First-principles data

formula; case; method; remark; result
reaction NH* + O* → OH* + N* on Si-terminated C54-TiSi2(111); -; harmonic transition-state theory on r2SCAN+rVV10//rev-vdW-DF2; the same calculation in rev-vdW-DF2 missed its lab check on barriers; "log10(kf/s⁻¹) at 200 °C, per site at unit coverages 7.4; log10(kf/s⁻¹) at 300 °C, per site at unit coverages 8.4; log10(kf/s⁻¹) at 400 °C, per site at unit coverages 9.1; log10 of the reverse reaction rate per site in s⁻¹ at unit coverages and 300 °C 11.3"
reaction Mo((CH3)3CN)2(N(CH3)2)2* + H* → Mo((CH3)3CN)2(N(CH3)2)* + HN(CH3)2* on Mo/N-terminated β-Mo2N(001); -; harmonic transition-state theory on r2SCAN+rVV10//rev-vdW-DF2; "the same calculation in rev-vdW-DF2 missed its lab check on barriers; the program warned about an electronic state; the saddle is only one stage's, and another may be higher; DFT didn't follow the whole path"; "log10(kf/s⁻¹) at 200 °C, per site at unit coverages -6.4; log10(kf/s⁻¹) at 300 °C, per site at unit coverages -3.0; log10(kf/s⁻¹) at 400 °C, per site at unit coverages -0.6; log10 of the reverse reaction rate per site in s⁻¹ at unit coverages and 300 °C -2.8"
the reaction chain-C6* → 2 CCC* on Al-terminated Al3Ti(110); chain-C6: a chain of bare carbon atoms; harmonic transition-state theory on optB88-vdW//rev-vdW-DF2; "the same calculation in rev-vdW-DF2 missed its lab check on barriers; the surface itself rearranges"; "lg(k_fwd/s⁻¹) at 200 °C 10.8; lg(k_fwd/s⁻¹) at 300 °C 11.2; lg(k_fwd/s⁻¹) at 400 °C 11.4; log10 of the reverse reaction rate per site in s⁻¹ at unit coverages and 300 °C -5.8"
CHC(ads) → C2(ads) + H(ads) on Mo(110) at an O precoverage of 14.3 nm⁻²; lateral cell area: 1.12 nm²; harmonic transition-state theory on RPBE//rev-vdW-DF2; "the surface itself rearranges; the layer rearranges into a higher form than its reference, and a lower one may exist; the search may have missed a lower arrangement of the layer; no saddle, and the path may rise further"; "lg(k_fwd/s⁻¹) at 200 °C -9.4; lg(k_fwd/s⁻¹) at 300 °C -5.5; lg(k_fwd/s⁻¹) at 400 °C -2.8"
reaction Ti(NH3)Cp2* → Ti(NH3)(Cp)* + (Cp)* on N/Ti-terminated TiN(100); -; harmonic transition-state theory on rev-vdW-DF2; "this method missed its lab check on barriers; DFT didn't follow the whole path"; "lg(k_fwd/s⁻¹) at 200 °C 9.0; lg(k_fwd/s⁻¹) at 300 °C 9.7; lg(k_fwd/s⁻¹) at 400 °C 10.3; log10 of the reverse reaction rate per site in s⁻¹ at unit coverages and 300 °C 8.1"
elementary step Mo(CH₃C(CH₂)(CH₃)N)_ad → Mo_ad + CH₃C(CH₂)(CH₃)N_ad on silicon-terminated Mo₅Si₃(110); -; harmonic transition-state theory on rev-vdW-DF2; this method missed its lab check on barriers; "lg(k_fwd/s⁻¹) at 200 °C 2.1; lg(k_fwd/s⁻¹) at 300 °C 3.8; lg(k_fwd/s⁻¹) at 400 °C 5.1; log10 of the reverse reaction rate per site in s⁻¹ at unit coverages and 300 °C 8.4"
reaction Cu(hfac)(vtms)* → Cu(CF3C(O)CC(CF3)O)(vtms)* + H* on Al-terminated θ-CuAl2(001); hfac: hexafluoroacetylacetonate, vtms: vinyltrimethylsilane, SiC5H12; harmonic transition-state theory on RPBE//rev-vdW-DF2; it probably has a faster way to split; "lg(k_fwd/s⁻¹) at 200 °C -8.1; lg(k_fwd/s⁻¹) at 300 °C -4.4; lg(k_fwd/s⁻¹) at 400 °C -1.8; log10 of the reverse reaction rate per site in s⁻¹ at unit coverages and 300 °C 0.2; log10 of the reactive uptake coefficient per gas-surface collision at T = 300 °C -13.2"
reaction Ru(PhEt)* + O* → Ru* + cyclo[C(CH2CH3)CH(O)CHCHCHCH]* on Ru(10-15); PhEt: ethylbenzene; harmonic transition-state theory on rev-vdW-DF2; "this method missed its lab check on barriers; the barrier may be too low, as DFT didn't follow the whole path; a much lower path may exist; only an estimate, as no saddle converged"; "log10(kf/s⁻¹) at 200 °C, per site at unit coverages -19.4; log10(kf/s⁻¹) at 300 °C, per site at unit coverages -13.5; log10(kf/s⁻¹) at 400 °C, per site at unit coverages -9.4; log10 of the reverse reaction rate per site in s⁻¹ at unit coverages and 300 °C 2.4"
CH₃CCH₂* → CH₂CCH₂* + H* on Cu(111); -; harmonic transition-state theory on optB88-vdW//rev-vdW-DF2; the same calculation in rev-vdW-DF2 missed its lab check on barriers; "lg(k_fwd/s⁻¹) at 200 °C 2.4; lg(k_fwd/s⁻¹) at 300 °C 4.2; lg(k_fwd/s⁻¹) at 400 °C 5.4; log10 of the reverse reaction rate per site in s⁻¹ at unit coverages and 300 °C 8.3"
CHCH₂CHC* → CCH₂CHC* + H* on Rh(211); -; harmonic transition-state theory on RPBE//rev-vdW-DF2; -; "lg(k_fwd/s⁻¹) at 200 °C 8.8; lg(k_fwd/s⁻¹) at 300 °C 9.6; lg(k_fwd/s⁻¹) at 400 °C 10.1; log10 of the reverse reaction rate per site in s⁻¹ at unit coverages and 300 °C 6.9"
the reaction SiClCH3* → SiCH3* + Cl* on Si-terminated MnP-type RhSi(011) (axes b < a < c); -; harmonic transition-state theory on r2SCAN+rVV10//rev-vdW-DF2; the same calculation in rev-vdW-DF2 missed its lab check on barriers; "lg(k_fwd/s⁻¹) at 200 °C 10.3; lg(k_fwd/s⁻¹) at 300 °C 10.8; lg(k_fwd/s⁻¹) at 400 °C 11.1; log10 of the reverse reaction rate per site in s⁻¹ at unit coverages and 300 °C 9.9"
reaction Ru(acac)2(CO)* → Ru(acac)(CO)* + acac* on Ru/Si-terminated CsCl-type RuSi(110); acac: acetylacetonate; harmonic transition-state theory on RPBE//rev-vdW-DF2; -; "lg(k_fwd/s⁻¹) at 200 °C 8.1; lg(k_fwd/s⁻¹) at 300 °C 8.8; lg(k_fwd/s⁻¹) at 400 °C 9.4; log10 of the reverse reaction rate per site in s⁻¹ at unit coverages and 300 °C 8.0"
the reaction CH3C(CH2)N* → CH3CN* + CH2* on Si-terminated CoSi2(111); -; harmonic transition-state theory on r2SCAN+rVV10//rev-vdW-DF2; the same calculation in rev-vdW-DF2 missed its lab check on barriers; "lg(k_fwd/s⁻¹) at 200 °C -2.8; lg(k_fwd/s⁻¹) at 300 °C -0.1; lg(k_fwd/s⁻¹) at 400 °C 1.9; log10 of the reverse reaction rate per site in s⁻¹ at unit coverages and 300 °C 5.4"
SiH₃SiH₂SiH₂* → SiH₃SiH₂* + SiH₂* on Si-terminated PtSi(011) (lattice parameters b < a < c); -; harmonic transition-state theory on optB88-vdW//rev-vdW-DF2; the same calculation in rev-vdW-DF2 missed its lab check on barriers; "lg(k_fwd/s⁻¹) at 200 °C 5.1; lg(k_fwd/s⁻¹) at 300 °C 6.4; lg(k_fwd/s⁻¹) at 400 °C 7.3; log10 of the reverse reaction rate per site in s⁻¹ at unit coverages and 300 °C 3.4"
surface reaction AlH(CH₃)F_ads → Al(CH₃)F_ads + H_ads on RhAl(110), Al/Rh termination; -; harmonic transition-state theory on RPBE//rev-vdW-DF2; -; "lg(k_fwd/s⁻¹) at 200 °C 13.0; lg(k_fwd/s⁻¹) at 300 °C 13.1; lg(k_fwd/s⁻¹) at 400 °C 13.1; log10 of the reverse reaction rate per site in s⁻¹ at unit coverages and 300 °C 13.0; log10 of the reactive uptake coefficient per gas-surface collision at T = 300 °C 0.0"
the reaction Ir(acac)* + O* → Ir* + CH3C(O)2CHC(CH3)O* on Ir(111); acac: acetylacetonate; harmonic transition-state theory on r2SCAN+rVV10//rev-vdW-DF2; "the same calculation in rev-vdW-DF2 missed its lab check on barriers; the saddle is only one stage's, and another may be higher; DFT didn't follow the whole path"; "log10(kf/s⁻¹) at 200 °C, per site at unit coverages -6.3; log10(kf/s⁻¹) at 300 °C, per site at unit coverages -2.8; log10(kf/s⁻¹) at 400 °C, per site at unit coverages -0.3; log10 of the reverse reaction rate per site in s⁻¹ at unit coverages and 300 °C 4.4"